Relaxed structures from a DFT study of Cr on Si's site in GeSi3 (P-4m2)

They can include metastable forms and reference structures, such as a clean host or a free molecule. Learned potentials proposed many of the starting structures, and made any amorphous part.

A periodic cell (CrGe12Si35, charge +2, atomic moments summing to 2.2 μB), relaxed in r2SCAN:
48
Lattice="-3.8855 -7.7711 -5.4926 3.8855 -7.7711 5.4926 -7.7711 3.8855 5.4926" pbc="T T T"
Si -5.884 -5.83 -2.716
Si -1.945 -11.647 -1.401
Si -5.835 -7.777 -1.387
Si -1.934 -7.775 -1.391
Si -5.829 -3.881 -1.392
Si -1.938 -3.877 -1.389
Ge -3.879 -7.775 -0.018
Ge -7.767 -3.877 -0.013
Ge -3.879 -3.877 -0.018
Cr 0.001 -13.618 1.378
Si -3.884 -9.709 1.418
Si -0.005 -9.708 1.423
Si -7.767 -5.825 1.41
Si -3.875 -5.821 1.412
Si 0 -5.83 1.413
Si 0.004 -1.952 1.421
Si -7.756 -1.939 1.413
Si -3.876 -1.944 1.416
Si -5.827 -9.715 2.736
Si -1.944 -9.71 2.742
Si -9.706 -5.824 2.729
Si -5.817 -5.82 2.722
Si -1.938 -5.829 2.738
Si 1.937 -5.83 2.742
Si -5.812 -1.94 2.735
Si -1.938 -1.944 2.74
Si -9.661 -1.936 2.767
Si -5.812 -11.666 4.08
Si -5.812 -7.762 4.081
Si -1.94 -7.773 4.1
Si 1.932 -7.782 4.089
Si -5.824 -3.883 4.097
Si -1.94 -3.882 4.1
Si -5.828 -0.002 4.094
Ge -7.76 -7.71 5.447
Ge -7.766 3.806 5.427
Ge -3.88 -7.769 5.473
Ge 0.003 -7.772 5.478
Ge -7.764 -3.882 5.48
Ge -3.883 -3.886 5.475
Ge 0.004 -3.883 5.478
Ge -7.765 -0.005 5.48
Ge -3.893 -0.011 5.483
Si -3.897 -5.833 6.904
Si -0.012 -5.832 6.901
Si -3.894 -1.946 6.921
Si -5.833 -5.835 8.223
Si -1.949 -5.835 8.218

A periodic cell (CrGe12Si35, atomic moments summing to 2.1 μB), relaxed in r2SCAN:
48
Lattice="-3.8855 -7.7711 -5.4926 3.8855 -7.7711 5.4926 -7.7711 3.8855 5.4926" pbc="T T T"
Si -5.87 -5.832 -2.711
Si -1.943 -11.647 -1.416
Si -5.834 -7.782 -1.388
Si -1.934 -7.782 -1.396
Si -5.832 -3.877 -1.395
Si -1.935 -3.874 -1.398
Ge -3.881 -11.654 -0.005
Ge -3.879 -7.771 0.003
Ge -7.773 -3.883 0.006
Ge -3.879 -3.876 -0.003
Cr -0.01 -13.608 1.378
Si -3.88 -9.716 1.396
Si -0.003 -9.721 1.413
Si -7.768 -5.827 1.4
Si -3.875 -5.821 1.39
Si 0.003 -5.828 1.408
Si -7.763 -1.94 1.404
Si -3.882 -1.941 1.402
Si 0.001 -1.939 1.411
Si -5.825 -9.714 2.739
Si -9.712 -5.819 2.74
Si -5.814 -5.818 2.732
Si -1.941 -5.829 2.75
Si 1.943 -5.83 2.748
Si -5.821 -1.942 2.748
Si -1.945 -9.713 2.753
Si -9.681 -1.942 2.769
Si -1.943 -1.939 2.751
Si -5.815 -11.665 4.067
Si -5.811 -7.762 4.067
Si -1.938 -7.772 4.092
Si 1.937 -7.785 4.075
Si -5.826 -3.887 4.085
Si -1.94 -3.884 4.085
Si -5.822 0.002 4.082
Ge -3.883 -7.777 5.492
Ge 0.007 -7.776 5.493
Ge -7.759 -7.733 5.455
Ge -7.766 -3.884 5.497
Ge -3.884 -3.884 5.49
Ge -7.761 0 5.491
Ge -3.893 -0.004 5.507
Si -3.891 -5.831 6.881
Si -0.004 -5.829 6.881
Si -3.889 -1.95 6.897
Si -5.828 -5.842 8.228
Si -1.944 -5.836 8.223
Ge -3.879 -3.931 10.94

A periodic cell (CrGe12Si35, atomic moments summing to 3.2 μB), relaxed in r2SCAN:
48
Lattice="-3.8855 -7.7711 -5.4926 3.8855 -7.7711 5.4926 -7.7711 3.8855 5.4926" pbc="T T T"
Si -1.985 -5.802 -2.726
Si -5.88 -5.822 -2.594
Si -1.935 -11.649 -1.439
Si -1.941 -7.757 -1.397
Si -1.948 -3.87 -1.384
Si -5.859 -7.78 -1.333
Si -5.859 -3.865 -1.332
Ge -3.849 -11.671 -0.001
Ge -3.875 -7.77 0.007
Ge -0.002 -7.785 -0.004
Ge -7.797 -3.851 0.033
Ge -3.88 -3.855 0.014
Ge -0.009 -3.858 0.001
Cr -0.108 -13.623 1.385
Si 0.001 -9.773 1.394
Si -3.859 -9.721 1.392
Si -7.778 -5.82 1.405
Si -3.867 -5.814 1.397
Si -0.003 -5.828 1.404
Si -7.817 -1.919 1.444
Si -3.885 -1.933 1.435
Si -0.001 -1.883 1.405
Si -5.806 -9.721 2.711
Si -9.718 -5.799 2.736
Si -5.811 -5.799 2.709
Si 1.932 -5.845 2.737
Si -1.93 -9.735 2.753
Si -1.935 -5.829 2.754
Si -5.845 -1.934 2.752
Si -1.936 -1.917 2.766
Si -5.782 -11.684 4.027
Si -5.786 -7.753 4.027
Si -1.912 -7.784 4.095
Si 1.941 -7.805 4.056
Si -5.826 -3.886 4.091
Si -1.913 -3.88 4.094
Si -5.832 0.007 4.098
Ge -7.722 -7.762 5.373
Ge -3.873 -7.787 5.47
Ge 0.035 -7.784 5.496
Ge -3.873 -3.888 5.479
Ge -3.91 -0.022 5.53
Si -3.879 -5.843 6.871
Si 0.047 -5.844 6.909
Si -3.894 -1.968 6.912
Si -5.825 -5.86 8.201
Si -1.92 -5.86 8.187
Ge -3.84 -3.92 10.84

A periodic cell (CrGe12Si35, charge -2, atomic moments summing to 3 μB), relaxed in r2SCAN:
48
Lattice="-3.8855 -7.7711 -5.4926 3.8855 -7.7711 5.4926 -7.7711 3.8855 5.4926" pbc="T T T"
Si -1.943 -9.677 -2.739
Si -5.925 -5.826 -2.718
Si -1.937 -11.637 -1.438
Si -5.863 -7.749 -1.395
Si -1.894 -7.748 -1.391
Si -5.876 -3.903 -1.39
Si -1.901 -3.887 -1.382
Ge -3.877 -7.761 -0.027
Ge 0.016 -7.808 0.035
Ge -7.793 -3.854 0.028
Ge -3.882 -3.873 -0.026
Ge 0.013 -3.842 0.037
Si -0.012 -9.799 1.379
Si -3.884 -9.712 1.373
Si -7.773 -5.817 1.406
Si -3.875 -5.815 1.377
Si 0.009 -5.829 1.394
Si -7.739 -1.926 1.446
Si -3.849 -1.942 1.396
Si 0.027 -1.855 1.385
Cr 0.013 -13.612 1.517
Si 1.91 -9.754 2.732
Si -5.818 -9.719 2.73
Si -1.95 -9.739 2.74
Si -5.806 -5.818 2.727
Si -1.938 -5.833 2.741
Si -5.783 -1.936 2.743
Si -1.912 -1.915 2.743
Si 1.925 -5.839 2.75
Si -9.611 -1.924 2.804
Si -5.831 -11.677 4.055
Si -5.836 -7.762 4.059
Si -1.942 -7.789 4.08
Si 1.944 -7.81 4.051
Si -5.822 -3.886 4.084
Si -1.929 -3.875 4.072
Si -5.826 0.007 4.089
Ge -7.776 -11.577 5.424
Ge -7.78 -7.859 5.441
Ge -3.895 -7.789 5.488
Ge 0.015 -7.775 5.479
Ge -3.879 -3.891 5.49
Ge 0.013 -3.9 5.484
Ge -3.892 -0.014 5.523
Si -3.919 -5.845 6.883
Si -0.035 -5.844 6.894
Si -3.901 -1.96 6.908
Si -1.968 -5.843 8.204

A periodic cell (CrGe12Si35, charge -1, atomic moments summing to 2.6 μB), relaxed in r2SCAN:
48
Lattice="-3.8855 -7.7711 -5.4926 3.8855 -7.7711 5.4926 -7.7711 3.8855 5.4926" pbc="T T T"
Si -1.958 -9.667 -2.756
Si -5.798 -5.824 -2.732
Si -1.877 -5.823 -2.6
Si -1.97 -11.63 -1.472
Si -5.829 -7.757 -1.387
Si -1.899 -7.783 -1.352
Si -5.84 -3.889 -1.384
Si -1.901 -3.864 -1.352
Ge -3.871 -11.663 -0.009
Ge -7.774 -7.77 0.011
Ge -3.872 -7.774 0.009
Ge 0.021 -7.811 0.044
Ge -7.793 -3.869 0.012
Ge -3.876 -3.867 0.008
Ge 0.018 -3.842 0.044
Cr 0.108 -13.609 1.411
Si -0.005 -9.799 1.383
Si -3.88 -9.722 1.395
Si -7.78 -5.818 1.401
Si -3.877 -5.819 1.395
Si -0.001 -5.831 1.396
Si -7.789 -1.937 1.436
Si -3.879 -1.933 1.415
Si -0.001 -1.859 1.391
Si -5.827 -9.72 2.729
Si -1.938 -9.732 2.749
Si -5.821 -5.815 2.731
Si 1.923 -5.835 2.729
Si -1.941 -5.832 2.753
Si -5.824 -1.933 2.753
Si -1.932 -1.92 2.756
Si 1.909 -7.814 4.017
Si -5.84 -11.67 4.059
Si -5.845 -7.765 4.055
Si -1.948 -7.787 4.092
Si -5.832 -3.886 4.088
Si -1.932 -3.879 4.083
Si -5.83 0.012 4.09
Ge -7.825 -7.813 5.398
Ge -3.909 -7.79 5.486
Ge 0.009 -7.776 5.485
Ge -3.882 -3.889 5.483
Si -3.889 -5.843 6.873
Si 0.035 -5.836 6.89
Si -3.896 -1.952 6.888
Si -5.838 -5.88 8.208
Si -1.928 -5.837 8.208
Ge -3.943 -3.855 10.884

A periodic cell (CrGe12Si35, charge -1, atomic moments summing to 3.6 μB), relaxed in r2SCAN:
48
Lattice="-3.8855 -7.7711 -5.4926 3.8855 -7.7711 5.4926 -7.7711 3.8855 5.4926" pbc="T T T"
Si -5.931 -5.823 -2.718
Si -1.95 -11.643 -1.439
Si -5.864 -7.745 -1.388
Si -1.897 -7.74 -1.382
Si -5.875 -3.903 -1.383
Si -1.908 -3.884 -1.364
Ge -7.778 -7.782 0.029
Ge -3.88 -7.756 -0.028
Ge 0.015 -7.813 0.026
Ge -7.786 -3.852 0.032
Ge -3.889 -3.873 -0.019
Ge 0.014 -3.83 0.028
Si -0.012 -9.809 1.4
Si -3.879 -9.71 1.369
Si -7.769 -5.818 1.411
Si -3.879 -5.819 1.386
Si -0.002 -5.827 1.399
Si -3.852 -1.94 1.404
Si 0.027 -1.844 1.415
Cr 0.019 -13.641 1.52
Si -7.733 -1.922 1.453
Si 1.918 -9.762 2.729
Si -5.814 -9.718 2.712
Si -1.954 -9.741 2.739
Si -5.81 -5.815 2.728
Si -1.943 -5.83 2.741
Si 1.922 -5.835 2.736
Si -5.782 -1.937 2.746
Si -1.919 -1.912 2.747
Si -9.7 -5.781 2.757
Si -9.6 -1.914 2.807
Si -5.807 -11.67 4.049
Si 1.92 -7.801 4.046
Si -5.824 -7.772 4.059
Si -1.94 -7.787 4.08
Si -5.821 -3.888 4.092
Si -1.929 -3.876 4.077
Si -5.823 0.008 4.096
Ge -7.778 -7.843 5.409
Ge -3.887 -7.79 5.483
Ge 0.005 -7.777 5.482
Ge -3.876 -3.889 5.487
Ge 0.009 -3.899 5.482
Si -3.917 -5.843 6.884
Si -0.037 -5.839 6.9
Si -3.901 -1.959 6.907
Si -1.971 -5.851 8.199
Ge -3.886 -3.856 10.856

A periodic cell (CrGe12Si35, charge +2), relaxed in r2SCAN:
48
Lattice="-3.8855 -7.7711 -5.4926 3.8855 -7.7711 5.4926 -7.7711 3.8855 5.4926" pbc="T T T"
Si -5.796 -5.813 -2.797
Si -1.956 -11.659 -1.398
Si -5.811 -7.771 -1.411
Si -1.96 -7.792 -1.401
Si -5.81 -3.875 -1.408
Si -1.957 -3.858 -1.389
Ge -0.013 -11.703 0.041
Ge -3.893 -11.642 -0.005
Ge -7.759 -7.765 -0.022
Ge -3.889 -7.766 0.003
Ge -7.753 -3.909 -0.017
Ge -3.887 -3.885 0.008
Ge -0.024 -0.048 -0.031
Cr 0.069 -13.669 1.411
Si -3.892 -9.703 1.415
Si -0.009 -9.715 1.426
Si -7.768 -5.839 1.405
Si -3.89 -5.828 1.415
Si -0.008 -5.833 1.405
Si -0.006 -1.959 1.437
Si -7.732 -1.946 1.364
Si -3.891 -1.941 1.403
Si -5.84 -9.707 2.741
Si -1.953 -9.705 2.741
Si -9.7 -5.833 2.739
Si -5.833 -5.83 2.749
Si -1.946 -5.818 2.734
Si -5.821 -1.938 2.747
Si -1.961 -1.936 2.741
Si -9.636 -1.927 2.759
Si -5.815 -11.641 4.091
Si -5.826 -7.77 4.098
Si -1.943 -7.758 4.086
Si 1.904 -7.758 4.081
Si -5.825 -3.883 4.085
Si -1.945 -3.873 4.093
Si -5.818 0.002 4.084
Ge -3.883 -7.763 5.478
Ge -0.022 -7.765 5.498
Ge -7.767 -3.89 5.473
Ge -3.887 -3.889 5.478
Ge -7.76 -0.007 5.472
Si -3.877 -5.825 6.894
Si -0.008 -5.816 6.889
Si -3.88 -1.942 6.89
Si -5.82 -5.83 8.22
Si -1.942 -5.823 8.248
Si -5.828 -1.935 8.217

A periodic cell (CrGe24Si71, atomic moments summing to 2.1 μB), relaxed in r2SCAN:
96
Lattice="7.7711 0 -10.9852 3.8855 11.6566 -5.4926 7.7711 3.8855 10.9852" pbc="T T T"
Si 9.717 9.714 -13.732
Si 9.715 7.77 -12.39
Si 13.606 11.648 -12.379
Si 9.704 11.651 -12.383
Ge 7.772 7.778 -10.988
Ge 11.657 7.773 -10.987
Ge 7.765 11.65 -10.976
Ge 11.654 11.654 -10.987
Cr 7.777 1.948 -9.554
Si 7.77 5.831 -9.585
Si 11.648 5.829 -9.586
Si 7.774 9.711 -9.576
Si 11.658 9.713 -9.582
Si 15.535 13.595 -9.586
Si 9.789 1.941 -8.202
Si 5.828 5.827 -8.241
Si 9.711 5.826 -8.239
Si 5.83 9.708 -8.243
Si 9.717 9.713 -8.236
Si 13.6 9.712 -8.236
Si 5.82 3.891 -6.889
Si 9.721 3.89 -6.886
Si 5.83 7.77 -6.898
Si 9.712 7.768 -6.897
Si 13.597 7.769 -6.896
Si 5.834 11.651 -6.904
Si 9.712 11.657 -6.898
Si 13.6 11.656 -6.897
Ge 3.88 3.891 -5.48
Ge 7.77 3.884 -5.493
Ge 11.662 3.892 -5.48
Ge 3.888 7.767 -5.496
Ge 7.77 7.765 -5.492
Ge 11.654 7.772 -5.493
Ge 7.772 11.653 -5.494
Ge 11.656 11.659 -5.499
Ge 15.542 11.655 -5.492
Si 3.884 1.942 -4.088
Si 7.767 1.94 -4.092
Si 3.888 5.834 -4.084
Si 7.774 5.824 -4.088
Si 11.661 5.835 -4.083
Si 3.887 9.711 -4.093
Si 7.769 9.71 -4.093
Si 11.649 9.718 -4.097
Si 15.54 9.711 -4.09
Si 11.673 13.598 -4.093
Si 15.547 13.598 -4.089
Si 13.59 9.72 -2.757
Si 1.942 1.944 -2.745
Si 5.827 1.944 -2.746
Si 9.709 1.942 -2.748
Si 5.832 5.83 -2.744
Si 9.717 5.829 -2.743
Si 13.604 5.832 -2.745
Si 5.828 9.715 -2.749
Si 9.711 9.715 -2.749
Si 9.737 13.598 -2.748
Si 13.608 13.598 -2.743
Si 1.948 3.891 -1.41
Si 5.828 3.886 -1.403
Si 9.714 3.883 -1.404
Si 13.594 3.883 -1.411
Si 5.828 7.774 -1.405
Si 9.712 7.774 -1.404
Si 13.592 7.779 -1.412
Si 9.713 11.656 -1.403
Si 13.597 11.653 -1.401
Ge 3.886 3.885 0
Ge 7.771 3.885 -0.001
Ge 11.656 3.883 -0.001
Ge 7.769 7.772 0
Ge 11.654 7.77 0
Ge 15.539 7.791 -0.026
Ge 7.777 11.645 0.011
Ge 11.654 11.655 0.003
Si 3.915 1.94 1.399
Si 7.753 5.828 1.4
Si 11.627 5.825 1.4
Si 7.776 9.705 1.414
Si 11.656 9.71 1.404
Si 11.654 13.599 1.405
Si 5.816 5.827 2.746
Si 9.689 5.828 2.745
Si 9.706 13.597 2.739
Si 13.529 5.829 2.777
Si 9.718 9.713 2.754
Si 5.826 3.884 4.088
Si 9.714 3.886 4.089
Si 9.715 7.768 4.092
Si 9.714 11.66 4.091
Ge 7.77 3.883 5.492
Ge 7.77 7.77 5.492
Ge 11.657 15.528 5.471
Si 7.774 5.826 6.894
Si 9.716 9.718 8.233

A periodic cell (CrGe24Si71, charge -1, atomic moments summing to 2.6 μB), relaxed in r2SCAN:
96
Lattice="7.7711 0 -10.9852 3.8855 11.6566 -5.4926 7.7711 3.8855 10.9852" pbc="T T T"
Si 9.728 9.721 -13.741
Si 9.713 7.775 -12.396
Si 9.714 11.673 -12.404
Si 13.611 11.674 -12.39
Ge 7.761 3.841 -10.953
Ge 7.778 7.762 -10.983
Ge 11.651 7.776 -10.983
Ge 7.779 11.653 -10.987
Ge 11.659 11.663 -10.996
Si 7.78 5.806 -9.588
Si 11.648 5.828 -9.582
Si 7.772 9.707 -9.59
Si 11.652 9.725 -9.584
Si 15.522 13.578 -9.615
Cr 7.883 1.843 -9.539
Si 5.839 5.822 -8.239
Si 9.714 5.833 -8.228
Si 5.834 9.709 -8.247
Si 9.709 9.727 -8.235
Si 13.599 9.713 -8.24
Si 9.818 2.019 -8.123
Si 5.835 3.869 -6.907
Si 5.828 7.767 -6.901
Si 9.711 7.781 -6.898
Si 13.6 7.773 -6.894
Si 5.797 11.644 -6.905
Si 9.693 11.671 -6.889
Si 13.596 11.656 -6.898
Si 9.767 3.93 -6.829
Ge 3.901 3.884 -5.49
Ge 7.777 3.893 -5.492
Ge 7.768 7.775 -5.491
Ge 11.654 7.777 -5.492
Ge 7.741 11.672 -5.487
Ge 11.648 11.665 -5.498
Ge 15.543 11.653 -5.494
Ge 11.688 3.924 -5.44
Si 3.883 1.941 -4.09
Si 7.766 1.945 -4.092
Si 3.885 5.824 -4.09
Si 7.767 5.831 -4.084
Si 11.68 5.86 -4.056
Si 3.877 9.729 -4.135
Si 7.762 9.722 -4.092
Si 11.651 9.723 -4.098
Si 15.545 9.709 -4.088
Si 11.679 13.601 -4.087
Si 15.556 13.6 -4.095
Si 9.71 1.941 -2.752
Si 5.808 9.741 -2.766
Si 9.71 9.717 -2.751
Si 13.593 9.709 -2.756
Si 1.944 1.942 -2.741
Si 5.824 1.952 -2.746
Si 1.95 5.824 -2.744
Si 5.824 5.842 -2.738
Si 9.715 5.837 -2.743
Si 13.61 5.844 -2.729
Si 9.74 13.6 -2.749
Si 13.62 13.596 -2.747
Si 13.553 3.84 -1.478
Si 1.921 3.885 -1.392
Si 5.82 3.894 -1.398
Si 9.714 3.886 -1.407
Si 5.818 7.798 -1.409
Si 9.715 7.777 -1.399
Si 13.623 7.783 -1.391
Si 13.606 11.648 -1.407
Si 9.713 11.657 -1.403
Ge 15.453 3.87 -0.099
Ge 3.875 3.883 0.002
Ge 7.771 3.884 -0.005
Ge 11.658 3.885 -0.009
Ge 7.764 7.773 -0.004
Ge 11.665 7.764 -0.003
Ge 7.765 11.624 -0.003
Ge 11.661 11.649 -0.003
Si 3.903 1.953 1.427
Si 7.755 5.827 1.398
Si 11.651 5.823 1.406
Si 7.782 9.701 1.417
Si 11.665 9.705 1.404
Si 11.655 13.593 1.396
Si 5.819 5.83 2.748
Si 9.7 5.825 2.734
Si 13.596 5.836 2.722
Si 9.68 13.566 2.697
Si 9.725 9.701 2.753
Si 5.828 3.887 4.094
Si 9.721 3.886 4.085
Si 9.726 7.759 4.092
Si 9.712 11.65 4.08
Ge 7.776 3.886 5.489
Ge 7.778 7.765 5.492
Ge 11.654 11.647 5.488
Si 7.774 5.825 6.9

A periodic cell (CrGe12Si35, net moment 2 μB), relaxed in HSE06:
48
Lattice="-3.8855 -7.7711 -5.4926 3.8855 -7.7711 5.4926 -7.7711 3.8855 5.4926" pbc="T T T"
Si -5.89 -5.83 -2.703
Si -1.948 -11.644 -1.422
Si -5.837 -7.78 -1.388
Si -1.934 -7.777 -1.391
Si -5.83 -3.88 -1.387
Si -1.932 -3.872 -1.391
Ge -3.879 -11.653 0
Ge -3.884 -7.771 0.003
Ge -7.771 -3.877 0.013
Ge -3.876 -3.876 0.001
Ge 0.007 -3.884 0.008
Cr -0.009 -13.605 1.376
Si -3.888 -9.713 1.399
Si -0.008 -9.722 1.414
Si -7.766 -5.83 1.394
Si -3.871 -5.821 1.388
Si 0.008 -5.832 1.405
Si -7.754 -1.933 1.408
Si -3.874 -1.94 1.402
Si 0.006 -1.934 1.412
Si -5.831 -9.716 2.744
Si -9.707 -5.812 2.739
Si -5.812 -5.814 2.727
Si -1.936 -5.825 2.748
Si -5.811 -1.938 2.749
Si -1.952 -9.719 2.754
Si 1.942 -5.835 2.754
Si -9.662 -1.937 2.781
Si -1.938 -1.939 2.752
Si -5.808 -11.671 4.067
Si -5.808 -7.757 4.062
Si -1.942 -7.772 4.086
Si 1.929 -7.793 4.073
Si -5.824 -3.885 4.085
Si -1.937 -3.883 4.089
Si -5.827 0.004 4.087
Ge -7.762 -7.711 5.433
Ge -3.883 -7.774 5.49
Ge 0.001 -7.779 5.489
Ge -7.764 -3.888 5.497
Ge -3.884 -3.887 5.491
Ge -3.893 -0.013 5.507
Si -3.895 -5.833 6.882
Si -0.009 -5.834 6.877
Si -3.893 -1.956 6.898
Si -5.834 -5.847 8.225
Si -1.947 -5.839 8.218
Ge -3.881 -3.948 10.919

A periodic cell (CrGe12Si35, charge -1, net moment 3 μB), relaxed in HSE06:
48
Lattice="-3.8855 -7.7711 -5.4926 3.8855 -7.7711 5.4926 -7.7711 3.8855 5.4926" pbc="T T T"
Si -1.954 -9.658 -2.762
Si -5.808 -5.827 -2.731
Si -1.863 -5.823 -2.578
Si -1.982 -11.621 -1.478
Si -5.832 -7.759 -1.388
Si -5.847 -3.895 -1.385
Si -1.892 -7.785 -1.338
Si -1.893 -3.862 -1.338
Ge -3.876 -7.774 0.008
Ge -7.793 -3.858 0.016
Ge -3.88 -3.865 0.003
Ge 0.029 -7.819 0.053
Ge 0.026 -3.834 0.053
Cr 0.117 -13.609 1.409
Si -0.012 -9.811 1.379
Si -3.883 -9.72 1.399
Si -7.776 -5.817 1.393
Si -3.871 -5.816 1.387
Si 0.001 -5.83 1.39
Si -7.789 -1.934 1.45
Si -3.87 -1.936 1.415
Si 0.005 -1.845 1.385
Si -5.83 -9.716 2.736
Si -5.814 -5.814 2.722
Si 1.92 -5.835 2.735
Si -5.816 -1.933 2.749
Si -1.94 -9.733 2.753
Si -1.937 -5.829 2.751
Si -1.923 -1.921 2.753
Si 1.897 -7.823 4.01
Si -5.836 -11.674 4.056
Si -5.84 -7.756 4.057
Si -1.95 -7.783 4.091
Si -5.832 -3.887 4.086
Si -1.935 -3.878 4.085
Si -5.828 0.011 4.092
Ge -7.833 -7.805 5.376
Ge -3.905 -7.793 5.492
Ge 0.005 -7.779 5.486
Ge -3.886 -3.891 5.486
Ge 0.009 -3.89 5.488
Ge -3.888 -0.007 5.507
Si -3.895 -5.843 6.876
Si 0.032 -5.838 6.89
Si -3.899 -1.956 6.894
Si -5.848 -5.889 8.205
Si -1.931 -5.84 8.204
Ge -3.95 -3.862 10.859

A periodic cell (CrGe12Si35, charge -2, net moment 4 μB), relaxed in HSE06:
48
Lattice="-3.8855 -7.7711 -5.4926 3.8855 -7.7711 5.4926 -7.7711 3.8855 5.4926" pbc="T T T"
Si -1.945 -9.667 -2.749
Si -5.945 -5.828 -2.702
Si -1.938 -11.625 -1.445
Si -5.869 -7.754 -1.387
Si -1.884 -7.748 -1.382
Si -5.882 -3.902 -1.383
Si -1.893 -3.886 -1.373
Ge -3.876 -7.763 -0.029
Ge 0.017 -7.818 0.049
Ge -3.881 -3.873 -0.03
Ge -7.796 -3.844 0.033
Ge 0.013 -3.833 0.052
Si -0.023 -9.818 1.369
Si -3.892 -9.71 1.376
Si -7.77 -5.816 1.399
Si -3.864 -5.814 1.37
Si 0.016 -5.83 1.391
Si -3.841 -1.945 1.394
Si 0.03 -1.833 1.369
Cr 0.012 -13.611 1.524
Si -7.732 -1.919 1.452
Si 1.898 -9.765 2.722
Si -5.824 -9.719 2.739
Si -1.956 -9.739 2.742
Si -5.799 -5.812 2.718
Si -1.931 -5.83 2.742
Si -5.774 -1.934 2.744
Si -1.903 -1.914 2.739
Si 1.923 -5.841 2.763
Si -9.595 -1.923 2.82
Si 1.947 -7.826 4.042
Si -5.826 -11.687 4.052
Si -5.838 -7.751 4.053
Si -1.938 -7.787 4.083
Si -5.829 -3.885 4.087
Si -1.928 -3.872 4.076
Si -5.831 0.006 4.096
Ge -7.774 -11.569 5.403
Ge -7.783 -7.862 5.422
Ge -3.897 -7.788 5.483
Ge 0.023 -7.78 5.477
Ge -3.883 -3.892 5.489
Ge 0.016 -3.898 5.486
Ge -3.897 -0.022 5.528
Si -3.925 -5.847 6.881
Si -0.039 -5.849 6.89
Si -3.907 -1.966 6.914
Si -1.971 -5.849 8.198

A periodic cell (CrGe12Si35, charge +2), relaxed in HSE06:
48
Lattice="-3.8855 -7.7711 -5.4926 3.8855 -7.7711 5.4926 -7.7711 3.8855 5.4926" pbc="T T T"
Si -5.838 -5.818 -2.759
Si -1.941 -11.648 -1.393
Si -5.827 -7.766 -1.407
Si -1.936 -7.784 -1.395
Si -5.821 -3.882 -1.405
Si -1.938 -3.889 -1.402
Ge -0.011 -11.654 0.003
Ge -3.881 -7.774 -0.027
Ge -7.76 -3.884 -0.03
Ge -3.876 -3.884 -0.026
Cr 0.022 -13.616 1.406
Si -3.893 -9.703 1.427
Si 0.001 -9.716 1.415
Si -7.763 -5.83 1.413
Si -3.877 -5.825 1.42
Si 0.007 -5.832 1.409
Si -7.757 -1.951 1.407
Si -3.88 -1.951 1.416
Si 0.009 -1.942 1.408
Si -5.836 -9.712 2.742
Si -1.94 -9.703 2.73
Si -9.708 -5.836 2.723
Si -5.818 -5.831 2.732
Si -1.933 -5.827 2.731
Si 1.938 -5.832 2.746
Si -9.683 -1.95 2.742
Si -5.816 -1.936 2.73
Si -1.934 -1.939 2.725
Si -5.826 -11.658 4.097
Si -5.836 -7.766 4.108
Si -1.941 -7.771 4.102
Si 1.941 -7.78 4.105
Si -5.837 -3.881 4.1
Si -1.941 -3.874 4.097
Si -5.834 -0.001 4.097
Ge -3.885 -7.768 5.47
Ge 0.003 -7.767 5.479
Ge -7.773 -3.892 5.486
Ge -3.887 -3.888 5.464
Ge 0.002 -3.881 5.473
Ge -7.774 -0.004 5.48
Ge -3.884 -0.007 5.463
Si -3.889 -5.831 6.913
Si -0.006 -5.829 6.908
Si -3.897 -1.94 6.918
Si -5.831 -5.83 8.223
Si -1.941 -5.823 8.227
Ge -3.883 -3.901 10.967

A periodic cell (CrGe12Si35, charge +2, net moment 2 μB), relaxed in HSE06:
48
Lattice="-3.8855 -7.7711 -5.4926 3.8855 -7.7711 5.4926 -7.7711 3.8855 5.4926" pbc="T T T"
Si -5.907 -5.832 -2.703
Si -1.955 -11.647 -1.41
Si -5.839 -7.775 -1.379
Si -1.932 -7.772 -1.389
Si -5.834 -3.885 -1.386
Si -1.935 -3.871 -1.383
Ge -3.879 -7.77 -0.017
Ge -7.767 -3.876 0.003
Ge -3.879 -3.876 -0.019
Cr -0.003 -13.619 1.36
Si -3.885 -9.705 1.411
Si -0.013 -9.716 1.44
Si -7.759 -5.832 1.409
Si -3.867 -5.818 1.404
Si -0.002 -5.829 1.413
Si -7.75 -1.936 1.421
Si -3.869 -1.95 1.417
Si 0.008 -1.942 1.441
Si -5.829 -9.714 2.73
Si -9.696 -5.815 2.733
Si -5.807 -5.819 2.718
Si -1.937 -5.829 2.743
Si 1.934 -5.831 2.745
Si -5.804 -1.938 2.738
Si -1.956 -9.713 2.753
Si -9.646 -1.931 2.78
Si -1.94 -1.94 2.75
Si -5.795 -11.664 4.07
Si -5.796 -7.762 4.072
Si -1.943 -7.772 4.103
Si 1.917 -7.783 4.082
Si -5.827 -3.886 4.091
Si -1.943 -3.883 4.102
Si -5.826 0.003 4.093
Ge -7.757 -7.664 5.402
Ge -7.763 3.754 5.38
Ge -3.88 -7.769 5.488
Ge -0.001 -7.782 5.485
Ge -7.764 -3.887 5.483
Ge -3.889 -3.886 5.476
Ge 0.002 -3.881 5.483
Ge -7.763 0.004 5.483
Ge -3.894 -0.017 5.492
Si -3.9 -5.827 6.902
Si -0.014 -5.835 6.893
Si -3.9 -1.953 6.92
Si -5.834 -5.842 8.222
Si -1.951 -5.838 8.211
